Computed values

With r²SCAN, we obtain for Mg on Ga's site next to N on P's site in zinc-blende GaP (F-43m) (charge -1, atom: Mg with 1 N at 2.11 Å and 3 P at 2.52 Å, part of the defect) a Bader charge of Mg (ground state) of 1.58 e.
Calculations on diffusion of the pair of substitutional Sb and a vacancy on Si sites along the (114)[1-10] symmetric tilt grain boundary in C11b WSi2 with RPBE (remark: not checked against measurements) yield a segregation energy from the same defect in bulk WSi2 (negative if bound) of -2.71 eV.
With LAK on r²SCAN geometries, we obtain for an O atom (bonded to 2 In and 2 Zn; 2.92 Å from the defect) at an O vacancy holding one H (charge +1; as H on metal; the missing O was bonded to 4 In; nearest metals In at 2.0 Å, In at 2.0 Å, In at 2.3 Å, In at 3.6 Å and In at 3.6 Å) in a-In–Ga–Zn–O with cation ratio In:Ga:Zn = 5:1:3 (remark: such values missed their lab check; a learned potential made the glass) a quadrupole coupling C_Q of ¹⁷O of 2.49 MHz.
Calculations on an In atom (bonded to 5 O; 3.53 Å from the defect) at an O vacancy with one H 3.7 Å away (charge -1; as H on metal; the missing O was bonded to 2 In and 2 Zn; the metals nearest to the vacant site are Zn at 1.8 Å, In at 2.0 Å, Zn at 2.3 Å, In at 2.7 Å and In at 3.4 Å) in a-In–Ga–Zn–O with cation ratio In:Ga:Zn = 5:1:6 with LAK on r²SCAN geometries (remark: such values missed their lab check, which had only other elements; a learned potential made the glass; it may ionize in a larger cell; metals trap two of the electrons, and in HSE06 such forms are almost never as stable as charge +1) yield a quadrupole coupling C_Q of ¹¹⁵In of 217 MHz.
Calculations on an O atom (bonded to 3 In and 1 Ga; 3.44 Å from the defect) at interstitial H (charge +1; as a hydroxyl; nearest metals Zn at 2.4 Å, In at 2.6 Å, Zn at 2.8 Å, Ga at 3.2 Å and Ga at 3.4 Å) in a-In–Ga–Zn–O with cation ratio In:Ga:Zn = 3:2:1 with r²SCAN (remark: not checked against measurements; a learned potential made the glass; without the cell's charged background, about 0.2 eV higher per unit of positive charge; with the core hole its sign may differ) yield an initial-state O 1s binding-energy shift (relative to its element's mean in the defect-free film) of 0.50 eV and an initial-state O 1s binding-energy shift (relative to the same atom without the defect) of -0.04 eV.
Calculations on HF-mediated Ga–As bond scission in the GaAs model cluster Ga(OH)₂(H₂O)-AsH₂ in water (6 further explicit waters, etchant at 1 mol/L, a path on which the metal first binds the new group) with ωB97M-V/C-PCM//B3LYP-D4 (remark: this method missed its lab check; includes the metal's uptake of water; the metal may hold too few waters) yield a Gibbs energy of the reactant complex relative to the separated reactants (25 °C) of -25.3 kJ/mol, a Gibbs energy of the first transition state relative to the separated reactants (Ga-F forms, 25 °C) of 2.5 kJ/mol, a Gibbs energy of the first intermediate relative to the separated reactants (with the bond whole and a new group other than water on the metal, 25 °C) of -37.3 kJ/mol, a Gibbs energy of the second transition state relative to the separated reactants (2 H transfers, 25 °C) of 55.6 kJ/mol, a Gibbs energy of the second intermediate relative to the separated reactants (with the bond whole and a new group other than water on the metal, 25 °C) of 0.4 kJ/mol and a Gibbs energy of the product complex relative to the separated reactants (25 °C) of -24.4 kJ/mol.
With rev-vdW-DF2, we obtain for the rearrangement of adsorbed Ta(CH₃O)(NH₂) to adsorbed Ta(CH₃OH)(NH) on the N-terminated (10-11) surface of ε-TaN (remark: this method missed its lab check) an activation barrier from the adsorbed reactant of 1.70 eV.
Calculations on one Al adatom on the Ag(111) surface biaxially compressed by 1.5% with r²SCAN+rVV10 yield a distance to the nearest Ag atom (at the easiest hop's saddle) of 2.53 Å, a height above the clean surface's outermost atom (at the easiest hop's saddle) of 1.97 Å, a Bader charge (at the easiest hop's saddle) of 0.74 e and a magnitude of its Hirshfeld spin moment (at the easiest hop's saddle) of 0.00 μB.
Calculations on an H atom (of a hydroxyl; nearest O at 0.971 and 2.06 Å; its O has Ga at 1.88 Å (which has 5 O), Zn at 2.10 Å (5 O)) at an O vacancy holding two H (charge +2; as one H on metal and a hydroxyl; the missing O was bonded to 1 Ga and 3 Zn; nearest metals Zn at 1.8 Å, Zn at 1.9 Å, Ga at 2.2 Å, Zn at 2.9 Å and Ga at 3.3 Å) in a-In–Ga–Zn–O with cation ratio In:Ga:Zn = 1:3:2 with LAK on r²SCAN geometries (remark: such values missed their lab check, which had only other elements; a learned potential made the glass) yield a quadrupole coupling C_Q of ²H of 0.277 MHz and a field-gradient asymmetry η of 0.08.
Calculations on an O atom (in CHO2; bonded to C, and to 3 Ti of the surface; one of 2 alike) of reacted HCOOH (split into CHO2 (on Ti) and H (on Ti)) on adsorbate-free Ti (0001) facet (coverage 0.84 per nm²) with r²SCAN ΔSCF on r²SCAN+rVV10 geometries (remark: its lab check passed, but had no case like this; other products may be lower) yield a core-level O 1s binding energy (from the Fermi level, calibrated to one measured line) of 532.17 eV.
Calculations on the aqueous Si(GeH₃)(OH)₂-GeH₃ + F⁻ reaction (Si–Ge cleavage, SiGe cluster model) (1 further explicit water, etchant at 1 mol/L, associative path) with ωB97M-V/SMD//B3LYP-D4 (remark: this method missed its lab check; with so few waters the separated reactants lie too high, so the etchant seems too reactive) yield a Gibbs energy of the product complex relative to the separated reactants (25 °C) of -97.1 kJ/mol.
Calculations on the first transition state in the aqueous oxidation of the Si-H bond of Si(SiH3)3-H (a cluster model of silicon) by HO2⁻ (4 further explicit waters, etchant at 1 mol/L, multistep oxidation; at this point: Si-O forms) with B3LYP-D4/C-PCM yield a Si-H distance (bond to the leaving group) of 1.540 Å, a magnitude of the imaginary frequency of 80 cm-1, a Si-O distance (forming bond) of 2.281 Å and an angle between the forming bond and the bond to the leaving group of 178 degrees.
Calculations on Brᵢ in bromellite (BeO) (in the lowest form on its migration path) with HSE (remark: a rival form or path lies close; not checked against measurements) yield a lowest principal value of the elastic dipole (positive if it expands the crystal) (charge +1, Fermi level at the valence band top) of 29.5 eV, a middle principal value of the elastic dipole (positive if it expands the crystal) (charge +1, Fermi level at the valence band top) of 35.2 eV and a highest principal value of the elastic dipole (positive if it expands the crystal) (charge +1, Fermi level at the valence band top) of 46.7 eV.
With binary-encounter-Bethe (BEB) theory on G0W0 levels//ωB97X-D3(BJ), we obtain for gaseous Hf(vinyl)Cl3 (name: trichloro(vinyl)hafnium) (remark: not checked against measurements) a total electron-impact ionization cross section at 12 eV of 0.283 Å², a total electron-impact ionization cross section at 15 eV of 2.77 Å², a total electron-impact ionization cross section at 20 eV of 7.57 Å², a total electron-impact ionization cross section at 30 eV of 13.8 Å², a total electron-impact ionization cross section at 50 eV of 18.5 Å² and a total electron-impact ionization cross section at 70 eV of 19.3 Å².
With r²SCAN, we obtain for grain boundary diffusion of W in bcc Mo along the Σ3(111)[1-10] symmetric tilt boundary (remark: this method missed its lab check) an activation energy including any defect formation (along [1-10]) of 2.50 eV, an activation energy including any defect formation (along [11-2]) of 2.51 eV, an activation energy in the easiest direction minus the bulk's of -2.21 eV and an activation energy in the easiest direction minus the bulk's, plus the segregation energy of -2.20 eV.
Calculations on the second transition state in the aqueous cleavage of the Ge-Ge bond of Ge(GeH3)2(OH)-GeH3 (a cluster model of germanium) by F⁻ with NH4⁺ (3 further explicit waters, etchant at 1 mol/L, its parts already together, direct path with no adduct; at this point: H transfer) with ωB97M-V/SMD//B3LYP-D4 yield an intrinsic atomic orbital charge on the central Ge of 0.94 e and an intrinsic atomic orbital charge on the leaving Ge of -0.09 e.
With GGA-PBEsol, we obtain for randomly distributed substitutional Ti on Sc sites in Al-Sc compound Al₃Sc (Pm-3m, No. 221) (5.8 per 100 lattice sites, or 23% of the Sc sites) a density of states at the Fermi level of 0.34 states/(eV atom).
With ωB97M-V/SMD//B3LYP-D4, we obtain for the aqueous-phase oxidation of SiF₃-CH₂SiH₃ at its Si-C bond by ethaneperoxoic acid (cluster model of either SiC or SiCO) (3 further explicit waters, etchant at 1 mol/L, multistep oxidation) (remark: this method missed its lab check) a Gibbs energy of the reactant complex relative to the separated reactants (25 °C) of 24.2 kJ/mol, a Gibbs energy of the first transition state relative to the separated reactants (2 Si-O bonds form and H transfer, 25 °C) of 76.3 kJ/mol, a Gibbs energy of the intermediate relative to the separated reactants (adduct, 25 °C) of 42.2 kJ/mol and a Gibbs energy of the product complex relative to the separated reactants (25 °C) of -286.3 kJ/mol.
With LAK on r²SCAN geometries, we obtain for a Zn atom (bonded to 4 O at 1.90 to 2.11 Å) in a-In–Ga–Zn–O with cation ratio In:Ga:Zn = 1:1:2 (defect-free, quenched sample 7) (remark: such values missed their lab check; a learned potential made the glass) a quadrupole coupling C_Q of ⁶⁷Zn of 28.5 MHz.
With HSE, we obtain for the Hᵢ–W_Hf pair in ordered Hf₀.₅Zr₀.₅O₂ (Pc, No. 7) (net spin 0 μB at charge +3 and 1 μB at charge +2) (remark: the pair isn't bound at some charges; such values missed their lab check) an emission width at 0 K (electron capture at charge +3) of 0.51 eV.
With rev-vdW-DF2//r²SCAN+rVV10, we obtain for the reaction NMe2* → NMe* + CH3* (ligand's decomposition on a metal; following HNMe2 → NMe2* + H) on bare Cu(111) (0.88 nm² cell) (remark: not checked against measurements) an activation barrier of 1.74 eV and a reverse barrier of 1.28 eV.
Calculations on the aqueous cleavage of the Ge-O bond of GeH(SiH3)2-OH (a cluster model of SiGe) by H3PO4 (3 further explicit waters, etchant at 1 mol/L, an alternative to the lowest path found, associative path) with ωB97M-V/C-PCM//B3LYP-D4 (remark: this method missed its lab check) yield a Gibbs energy barrier at 25 °C (largest rise from the reactants or any minimum reached first) of 65.7 kJ/mol.
With r²SCAN, we obtain for the S_C–Ge_Si pair in 4H-SiC (P6₃mc, No. 186) (on the hexagonal site of C and the hexagonal site of Si, net spin 1 μB at charge +1 and 0 μB at charge 0) (remark: the pair isn't bound at some charges; this method missed its lab check) a transition level above valence band (+1/0) of 2.36 eV and a transition level below conduction band (+1/0) of 0.25 eV.
Calculations on platinum diffusion along the (10-12)[1-210] symmetric tilt grain boundary in hexagonal close-packed ruthenium with GGA-PBEsol (remark: the same calculation in r2SCAN missed its lab check) yield a migration barrier of the pair of substitutional Pt and a vacancy on Ru sites (along [1-210]) of 2.75 eV and a migration barrier of the pair of substitutional Pt and a vacancy on Ru sites (along [10-1-1]) of 3.02 eV.